- V5Te4 (space group I4/m): r²SCAN (remark: doubtful) magnetic moment 0.96 μB/atom
- Co2FeAl4 (space group I4mm): r2SCAN+SOC magnetic moment 0.50 μB/atom
- CrAl$_{4}$ (space group I4/m, tetragonal), in the ferromagnetic phase: r²SCAN (remark: doubtful: it relaxed to a cell whose proportions differ from the given one's by over 8%) magnetic moment 0.52 μB/atom
- Mo$_{2}$TiSe$_{6}$ (space group P-31m, trigonal), at the lattice parameters of Zr$_{2}$TiSe$_{6}$: SCAN+rVV10 magnetic moment 0.44 μB/atom
- MnPtGa$_{2}$ (space group P4/mmm, tetragonal): DFT-LDA (remark: not the ground state) magnetic moment 0.53 μB/atom
- Sr5Mn5O13 (space group P4/m): r²SCAN (remark: not the ground state) magnetic moment 0.83 μB/atom
- D019 Co$_{3}$Mo: TPSS magnetic moment 0.25 μB/atom
- MnFe$_{2}$Pt$_{2}$Co$_{5}$ (space group P4mm, tetragonal): r2SCAN+rVV10 magnetic moment 1.89 μB/atom
- RaMnWO$_{6}$ (space group P312, trigonal), at 6 gigapascals: HSE12s magnetic moment 0.33 μB/atom
- MnHg$_{3}$Se$_{4}$ (space group P-43m, cubic), biaxially strained by -0.5% in the (111) plane: r2SCAN+rVV10 magnetic moment 0.62 μB/atom
- NdNi4Cu (space group Cmmm), +1.5% biaxial strain in the (001) plane: vdW-DF2 (remark: doubtful) magnetic moment 0.50 μB/atom
- FeCoB$_{2}$ (space group Imma, orthorhombic): r2SCAN+rVV10 magnetic moment 0.43 μB/atom
- Mo$_{2}$Re$_{2}$S$_{3}$Te$_{5}$ (space group P3m1, trigonal), at 1 gigapascals: HSE03 magnetic moment 0.08 μB/atom
- YTiF$_{6}$ (space group Fm-3m, cubic), biaxially strained by +1% in the (110) plane: r²SCAN magnetic moment 0.12 μB/atom
- Hf3Co8Cu (space group R3m): GGA-PBEsol magnetic moment 0.42 μB/atom
- Ti$_{3}$CrCN (space group Amm2, orthorhombic), ferromagnetic alignment: WC magnetic moment 0.05 μB/atom
- Ba$_{2}$CuF$_{6}$ (space group I4/mmm, tetragonal): GGA-PBEsol magnetic moment 0.00 μB/atom
- Co$_{5}$PtCu (space group I4mm, tetragonal), +2.25% shear, axes [110] and [001]: BEEF-vdW magnetic moment 1.22 μB/atom
- MnCo2Ge (space group Fm-3m), +2% biaxial strain in the (111) plane: GGA-PBEsol magnetic moment 1.25 μB/atom [expt.: unstrained MnCo2Ge (Fm-3m): saturation moment per atom 1.27 μB (low temperature compared to Tc, SQUID magnetometry)]
- NbVTi2O8 (space group C222), fixed NbWTi2O8 cell: LAK magnetic moment 0.17 μB/atom
- La$_{2}$FeIr$_{4}$Si$_{3}$ (space group P-4m2, tetragonal): mBEEF (remark: not the ground state) magnetic moment 0.23 μB/atom
- Gd$_{2}$CN$_{2}$O$_{2}$ (space group P-3m1, trigonal): rVV10+U+SOC magnetic moment 1.99 μB/atom
- NiGe$_{3}$S$_{4}$ (space group Pmmm, orthorhombic): mBEEF magnetic moment 0.22 μB/atom
- Sc$_{2}$CrNi$_{9}$ (space group P4/mmm, tetragonal), [001] axis strained uniaxially by +0.5%: PBEsol+SOC magnetic moment 0.07 μB/atom